{"compound": "ordered W0.5Mo0.5O3", "space_group": "P4mm", "method": "DFT-r2SCAN", "frequency of the lowest Γ-point optical mode (negative values denote imaginary frequencies) [cm^-1]": -228.8}
{"compound": "ordered Sn0.125Ge0.875O", "space_group": "Cm", "method": "rVV10", "frequency of the lowest Γ-point optical mode (negative values denote imaginary frequencies) [cm^-1]": 33.19}
{"compound": "CdCl2-type NiCl2", "space_group": "R-3m", "method": "DFT (LDA)", "frequency of the lowest Γ-point optical mode (negative values denote imaginary frequencies) [cm^-1]": 184.6}
{"compound": "GaBSb2", "space_group": "R3m", "method": "DFT-PBEsol", "frequency of the lowest Γ-point optical mode (negative values denote imaginary frequencies) [cm^-1]": 55.07}
{"compound": "MgS", "space_group": "P3m1", "system": "(0001) plane strained biaxially by +2%, remaining dimensions unchanged", "method": "DFT-PBE", "frequency of the lowest Γ-point optical mode (negative values denote imaginary frequencies) [cm^-1]": 37.31, "average ε_∞": 4.039, "long-wavelength refractive index n_∞ averaged over polarisation directions": 2.010, "birefringence n_∥ − n_⊥ relative to the optic axis": 0.001, "measured": "unstrained MgS (halite structure, Fm-3m): refractive index = 2.27 (at 589 nm); unstrained MgS (rock salt, Fm-3m): electronic permittivity = 5.1"}
{"compound": "Zr4PtSi3", "space_group": "Pm", "method": "MACE-MPA-0 (machine-learned potential)", "frequency of the lowest Γ-point optical mode (negative values denote imaginary frequencies) [cm^-1]": 92.53}
{"compound": "CdPbAs2", "space_group": "P-4m2", "method": "PET-MAD-S 1.6 (machine-learned potential)", "frequency of the lowest Γ-point optical mode (negative values denote imaginary frequencies) [cm^-1]": 36.58}
{"compound": "Mg2PCl", "space_group": "R3m", "system": "(0001) in-plane biaxial strain of -1.2%", "method": "MACE-MPA-0 (machine-learned potential)", "frequency of the lowest Γ-point optical mode (negative values denote imaginary frequencies) [cm^-1]": 46.76}